single iron adatom at a close-packed step of Rh(100) by transition-state theory on r2SCAN+rVV10 with PBEsol's prefactor (remark: this method missed its lab check on barriers; the program warned about an electronic state; the slab's magnetism may be an artefact; the prefactor is assumed, and may be tenfold off) => kex,down per path (T = 25 °C) 3e-06 s⁻¹, kex,down per path (T = 100 °C) 0.013 s⁻¹, kex,down per path (T = 250 °C) 180 s⁻¹, kex,down per path (T = 400 °C) 36000 s⁻¹
single cobalt adatom at a close-packed step of Au(100) by transition-state theory on RPBE with r2SCAN+rVV10's prefactor (remark: the same calculation in r2SCAN+rVV10 missed its lab check on barriers; the prefactor is assumed, and may be tenfold off; only a scale, as the barrier is under 3 kT) => kex,down per path (T = 400 °C) 3.3e+11 s⁻¹
isolated Cr adatom at the B-type step (triangular microfacet) on Ir(111) by transition-state theory on RPBE with r2SCAN+rVV10's prefactor (remark: the same calculation in r2SCAN+rVV10 missed its lab check on barriers; the prefactor is assumed, and may be tenfold off) => kex,down per path (T = 25 °C) 0.64 s⁻¹, kex,down per path (T = 100 °C) 220 s⁻¹, kex,down per path (T = 250 °C) 160000 s⁻¹, kex,down per path (T = 400 °C) 6.5e+06 s⁻¹